When Mg_{Bi} (next to 1 Se and 5 Te) in BiSbSeTe₂ (P1, #1) (1/6 substitution) is calculated with PET-OMat-S+D3(BJ) (machine-learned potential), the substitutional energy is -1.13 eV.
When Fe substituting for Mo in 2H-MoTe2 (P63/mmc) (under -2% of biaxial strain in the (0001) plane, 1 in 8) is calculated with rev-vdW-DF2, the substitutional energy is 1.50 eV.
We ran r²SCAN on Sn_{Ga} (site 1 of 3) in AlGa₃Sb₄ (R3m, #160) (1/12 substitution) (remark: doubtful) and found that its substitutional energy is 1.07 eV.
We ran r²SCAN on Ge substituting for As in InAlAsBi (R3m) (1 in 7) and found that its substitutional energy is 1.28 eV.
We ran r²SCAN on Cd_{Al} (next to 6 Ni) in Al₆CuNi₂Pt (P3m1, #156) (1/18 substitution) (remark: doubtful) and found that its substitutional energy is 1.53 eV.
When In_{Sn} in SnZrSe₄ (P2/m, #10) (biaxial strain: -3%, strain plane: (100) ({0001} in the hexagonal basis), doping level: 1 in 4) is calculated with PBE+D3(BJ), the substitutional energy is 0.24 eV.
We ran MACE-MPA-0 (machine-learned potential) on Ag_{Na} in natrotantite (Ta₄Na₂O₁₁) (1/4 substitution) and found that its substitutional energy is 3.32 eV.
When Hf_{Pt} in a sheet of platinum(IV) selenide (PtSe₂) (1/12 substitution) is calculated with r²SCAN, the substitutional energy is -2.73 eV.
When In_{Pb} in SnPbLa₂O₆ (R3̄, #148) (1/4 substitution) is calculated with PET-OMat-S (machine-learned potential), the substitutional energy is 0.00 eV.
When P_{S} (site 1 of 2) in 4H-stannic sulfide (1/16 substitution) is calculated with SevenNet-0+D3(BJ) (machine-learned potential), the substitutional energy is 1.29 eV.
When Sn_{Mo} (site 1 of 2) in MoSSe (P1̄, #2) (1/8 substitution) is calculated with PBE+D3(BJ), the substitutional energy is 4.83 eV.
When As_{Se} (next to 3 Hf) in ZrHfSe₂Te₂ (P3m1, #156) (1/8 substitution) is calculated with PBE+D3(BJ), the substitutional energy is 1.53 eV.
We ran PBEsol on Si_{P} in Ga₄N₃P (P3m1, #156) (1/4 substitution) (remark: doubtful: it includes the strain energy of another functional's geometry) and found that its substitutional energy is 1.03 eV.
We ran r²SCAN on Hg substituting for In (site 2 of 2) in CuIn2Al3O8 (P1) (1 in 4) (remark: doubtful: it includes the strain energy of another functional's geometry) and found that its substitutional energy is 2.83 eV.
When Ag_{Cd} in zinc blende cadmium(II) selenide (F4̄3m, #216) (1/16 substitution) is calculated with PET-OMat-S+D3(BJ) (machine-learned potential), the substitutional energy is 1.46 eV.
We ran MACE-MPA-0 (machine-learned potential) on Sn_{In} in InAgAu₃ (P3m1, #156) (1/6 substitution) and found that its substitutional energy is 0.08 eV.
When N_{O} in ZnMgO₂ (R3̄m, #166) (biaxial ε∥ = +2.4% in (0001) ({111} in cubic indices), 1/14 substitution) is calculated with RPBE (remark: doubtful: it includes the strain energy of another functional's geometry), the substitutional energy is 5.12 eV.
When Hf substituting for In (site 2 of 2) in In2GaSb3 (P3m1) (1 in 8) is calculated with LDA (remark: doubtful: it includes the strain energy of another functional's geometry), the substitutional energy is 1.39 eV.
We ran MS2 on Pb substituting for Ti in TiTaMo6 (P4/mmm) (1 in 4) (remark: doubtful: it includes the strain energy of another functional's geometry) and found that its substitutional energy is 2.94 eV.
When In_{Sn} in SnHfO₄ (Pmn2₁, #31) (1/4 substitution) is calculated with PBE, the substitutional energy is 2.12 eV.
We ran PBE on Li substituting for Na in ilmenite NaBiO3 (R-3) (1 in 6) and found that its substitutional energy is -0.04 eV.
We ran PET-OMat-S (machine-learned potential) on Al_{Ge} in GeCS₄ (I4̄, #82) (1/5 substitution) and found that its substitutional energy is -1.20 eV.
When Bi_{Te} in MoSTe (P3̄m1, #164) (1/8 substitution) is calculated with PBE (remark: doubtful: it includes the strain energy of another functional's geometry), the substitutional energy is 1.06 eV.
When Ag_{Si} in GeSiO₄ (C222₁, #20) (1/4 substitution) is calculated with RPBE (remark: doubtful: it includes the strain energy of another functional's geometry), the substitutional energy is 10.34 eV.